Sc2HfIr9 [P4/mmm]
functional: r²SCAN
lattice parameter a: 3.928 Å
lattice parameter c: 11.77 Å

HfTiS4 [Imma, orthorhombic]
functional: MACE-MPA-0 (machine-learned potential)
bulk modulus K: 49 GPa

LaRh2Si2N(100) surface [I4/mmm, tetragonal], film thickness 4.0 Å
functional: GGA-PBEsol
D(E) averaged from about 0.2 eV below to about 0.2 eV above EF: 0.588 states/eV per atom

CaVB4 [P6/mmm, hexagonal]
functional: r²SCAN
cell volume per atom: 9.7 A^3/atom

TaW4MoN6 [P-6m2, hexagonal], neutral C at an interstitial site, vs. pure elements, 48 atoms/cell
functional: r²SCAN
remark: doubtful
E_form: 1.93 eV

AgInSe2 [R3m], (11-20) surface, 8.6 Å film
functional: HSE03
remark: doubtful: this k-mesh is coarse for a metal
CBM depth below vacuum: 4.59 eV

ScPd4Ga2Al(10-10) surface [R-3m, rhombohedral], film thickness 5.1 Å
functional: PET-OMat-S (machine-learned potential)
surface energy: 1.09 J m-2

PtPd3In4 [R3, rhombohedral]
functional: HSE
D(E) averaged from about 0.4 eV below to about 0.4 eV above EF: 0.242 states/eV per atom